First-principles data

With PBE0-D3(BJ)//ωB97X-D3(BJ), we obtain for the WOCl4···HCOOH precursor complex on the gas-phase protolysis pathway to WO(HCOO)Cl3 + HCl (singlet spin state) (remark: not checked against measurements) an enthalpy minus the summed enthalpies of the isolated reactants, all at 298 K of -65.3 kJ/mol.

Calculations on the second intermediate in the aqueous cleavage of the Si-N bond of SiF2-NH in the ring SiF2NH(SiH2NH)2 (a cluster model of silicon nitride) by HF2⁻ (3 further explicit waters, etchant at 1 mol/L, associative path; at this point: adduct) with ωB97M-V/SMD//B3LYP-D4 yield a Wiberg bond index of the Si–N bond to the leaving group of 0.42, an intrinsic atomic orbital partial charge on the central silicon atom of 1.89 e, an IAO charge on the leaving N of -0.94 e and a Wiberg index of the Si–O bond just formed of 0.48.

Calculations on one Mo atom on free-standing monolayer 1H-MoS2 with Re in place of one Mo (at the relaxed adatom position) with r²SCAN+rVV10 yield a Bader charge of Mo of 0.98 e, a m_Hirshfeld(Mo) of 2.14 Bohr magnetons, a net spin moment of 3 Bohr magnetons, a d_min(Mo–S) of 2.25 Å and a d_min(Mo–Re) of 2.73 Å.

Calculations on the reaction Mg-O + H2O → Mg-OH + H-O of one molecule with one Mg-O bond in amorphous CaMgSi2O6 (at one 1.91 Å bond picked as typical, with the attacked Mg bonded to 4 O, and the leaving O to 1 Si, 1 Mg and 1 Ca at angles of 98° and 142° to the bond, at the transition state) with r²SCAN+rVV10 (remark: a learned potential made the glass; other bonds change too; the attacked bond doesn't fully break) yield a Bader effective charge of the Mg being attacked of 1.68 e, a leaving O Bader charge of -1.51 e, an atoms-in-molecules (AIM) net charge of the molecule's oxygen of -1.38 e and a q_Bader(transferred H) of 0.64 e.

Calculations on a gallium vacancy defect adjacent to the hydrogen interstitial in GaN (charge +1, spin 3/2, about Cs symmetry, nucleus: Ga with 4 N at 1.93 to 1.94 Å, 1.94 Å from the atom with the most spin, mean of 2 alike, the higher in isotropic coupling's size of 2 such) with PBEsol on HSE06 geometries (remark: a state with opposed spins is lower; the ground state is unsure) yield a nuclear quadrupole coupling constant (NQCC) of gallium-69 of 9.45 MHz and a site spin magnetisation (Voronoi-cell integration) of -0.001 electrons.

With r²SCAN+rVV10//rev-vdW-DF2, we obtain for the dissociation of SiClOCH(CH2N(CH3)2)(CH3)* into SiOCH(CH2N(CH3)2)(CH3)* and Cl* on Ni-terminated δ-Ni2Si(100) (cell axes b < a < c) (remark: the same calculation in rev-vdW-DF2 missed its lab check; the barrier may be far too high, as the path may not begin at the reactant's lowest pose) a reaction barrier measured from the adsorbed reactant of 0.41 eV.

Calculations on Cu2CaGe2 (I4/mmm, no. 139) (crystal structure from r2SCAN) with HSE06 + Boltzmann transport with a constant relaxation time (remark: the same calculation in r2SCAN missed its lab check on Hall coefficients for a constant mean free path) yield an ordinary low-field Hall coefficient R_H for B ∥ a at 295 K (negative for electrons) of 0.317 ×10⁻¹⁰ m³/C, a low-field ordinary Hall coeff. (295 K, B ∥ c, n-type negative) of -0.390 ×10⁻¹⁰ m³/C and an ordinary R_H at 295 K (low-field limit, directional average, negative if electron-like) of 0.081 ×10⁻¹⁰ m³/C.

Calculations on platinum adatom on free-standing monolayer hexagonal BN with r²SCAN+rVV10 (remark: not checked against measurements) yield a formation energy of the neutral defect relative to bulk fcc Pt of 4.40 eV.

Calculations on an O atom (bonded to 3 In and 1 Zn; 3.25 Å from the defect) at an O vacancy holding one H (charge -1; as H on metal; the missing O was bonded to 4 In; nearest metals In at 1.9 Å, In at 2.4 Å, In at 2.7 Å, In at 2.9 Å and In at 3.5 Å) in amorphous In-Ga-Zn-O (In:Ga:Zn = 2:1:1) with r2SCAN meta-GGA (remark: not checked against measurements; a learned potential made the glass; it may ionize in a larger cell; metals trap two of the electrons, and in HSE06 such forms are almost never as stable as charge +1; without the cell's charged background, about 0.2 eV higher per unit of positive charge; with the core hole its sign may differ) yield an initial-state ΔBE(O 1s) vs. the O mean in the defect-free film of 0.31 eV and an initial-state O 1s core-level binding energy shift relative to the same atom in the defect-free structure of 0.05 eV.

Calculations on gadolinium- and scandium-doped Pca2_1 Hf0.5Zr0.5O2 with the two dopants on 3.12% and 3.12% of the cation sites respectively and 1.56% of the O sites vacant for charge compensation (fully relaxed, single Hf15Zr15GdScO63 SQS) with DFT-LDA (remark: not checked against measurements) yield a cell parameter a of 5.197 Å, a lattice constant b of 5.004 Å and a lattice constant c of 5.034 Å.

With r²SCAN with semicore states, we obtain for a Zn atom (bonded to 4 O at 1.92 to 2.05 Å) in amorphous In-Ga-Zn-O (In:Ga:Zn = 3:1:2) (non-defective cell, melt-quench realization 6) (remark: such values missed their lab check; a learned potential made the glass) a QCC C_Q for Zn-67 of -18.1 MHz.

With r²SCAN on HSE06 geometries, we obtain for Li on Zn's site next to Si on Ga's site in InGaZnO4 (P2/m) (Ga and Zn ordered in rows, charge +1, spin 1/2, about C1 symmetry, nucleus: Ga with 4 O at 1.84 to 1.87 Å, 2.66 Å from the atom with the most spin) (remark: the isotropic part lacks core polarization; in a test radical the isotropic part was over 25% off the all-electron value) an isotropic hf interaction constant a of ⁶⁹Ga of -31.3 MHz and an anisotropic part (A∥ − a_iso)/2 of the ⁶⁹Ga hyperfine interaction of -0.29 MHz.

With ωB97M-V//PBE0-D3(BJ) in PySCF, we obtain for the gas-phase reaction Zr(iBu)Cl3 → ZrHCl3 + Me2C=CH2 (remark: not checked against measurements) a reaction enthalpy ΔH_r at T = 298 K of 124.3 kJ/mol.

Calculations on the aqueous reaction CH3C(O)OOH + Si(OH)(GeH3)(SiH3)2 → CH3COOH + Si(OH)(SiH3)2(OGeH3) (undissociated molecules at 1 mol/L in pure water, no explicit solvent) with LC-ωPBE-D3(BJ)/SMD//B3LYP-D4 (remark: checked against only a few measurements) yield a ΔG at 25 °C of -442.1 kJ/mol.

Calculations on the ZrN(100)-supported Ni_5 cluster (bare support) (energetically preferred flat adsorption geometry) with r²SCAN+rVV10 (remark: the flat form isn't level) yield a shortest Ni-Ni bond length in the cluster of 2.28 Å, a min. distance to a surface nitrogen atom of 1.85 Å, a sum of the Bader charges of the cluster atoms of -1.24 e, a total Hirshfeld spin moment of the cluster of 2.3 Bohr magnetons and a cluster–support adhesion energy, E_adh (gas-phase cluster fixed in the adsorbed geometry as reference, positive for binding) of 10.90 eV.

Calculations on w-AlN ((0001) thin film under +3% biaxial strain) with r²SCAN+rVV10 yield a crystal volume per cation-sublattice site of 21.60 Å^3, a c/a lattice parameter ratio of 1.527, a u_avg (wurtzite internal parameter) of 0.3902 and an in-plane film stress, averaged over the two in-plane directions (tensile > 0) of 12.9 GPa.